Calculated properties

CaZnAgIn (space group F-43m) by DFT-HSE06 => average volume per atom 21.4 Å³ per atom